Simulation summary

vdW-DF-cx gives TaTiSi2 [Cmmm] a density of states within about 0.2 eV of the Fermi level of 0.528 states/eV per atom and a mean Fermi velocity of 4.522 10⁵ m/s. rVV10 predicts that ZnSiN2 (zinc silicon nitride) [P-6m2] (in the unit cell of ZnGeN2) has a density of states within about 0.2 eV of the Fermi level of 0.410 states/eV per atom and a mean Fermi velocity of 3.119 10⁵ m/s. DFT (PBE) predicts that Li2Ag2Sn2Sb3As [Fmm2] has a density of states within about 0.2 eV of the Fermi level of 0.174 states/eV per atom. DFT (PBEsol) predicts that Mg2SnPCl3 [P4/mmm] has a density of states within about 0.2 eV of the Fermi level of 0.108 states/eV per atom. WC predicts that W2CoPt [Pmm2] (external pressure of 8 GPa) has a density of states within about 0.2 eV of the Fermi level of 0.551 states/eV per atom and a mean Fermi velocity of 4.621 10⁵ m/s. PW91 gives BaSnNb2O6 [P4/mmm] a density of states within about 0.2 eV of the Fermi level of 0.309 states/eV per atom. DFT (PBE) predicts that Hf2CrN3 [P-3m1] (biaxial ε_∥ = +4.5%, (0001) plane) has a density of states within about 0.2 eV of the Fermi level of 0.381 states/eV per atom, a largest spin moment on one atom of 1.626 μB, an energy relative to the unstrained cell of 59.85 meV/atom and a mean in-plane stress, positive in tension of 18.45 GPa. WC predicts that CaGa2 [Imma] has a density of states within about 0.2 eV of the Fermi level of 0.315 states/eV per atom. DFT (PBEsol) gives rock-salt vanadium(IV) carbide [Fm-3m] a density of states within about 0.2 eV of the Fermi level of 0.544 states/eV per atom and a mean Fermi velocity of 4.794 10⁵ m/s. PBE+D3(BJ) predicts that CuZnCl4 [P-4m2] has a density of states within about 0.2 eV of the Fermi level of 0.598 states/eV per atom, a spin polarisation near the Fermi level of -53.89 % and a largest spin moment on one atom of 0.477 μB. r2SCAN meta-GGA gives Ag2In [Cm] a density of states within about 0.2 eV of the Fermi level of 0.232 states/eV per atom. DFT (PBEsol) gives Ni2GaAs [Pmc21] ((001) plane strained biaxially by +2%, remaining dimensions unchanged) a density of states within about 0.2 eV of the Fermi level of 0.381 states/eV per atom, an energy relative to the unstrained cell of 9.078 meV/atom and a mean in-plane stress, positive in tension of 5.426 GPa.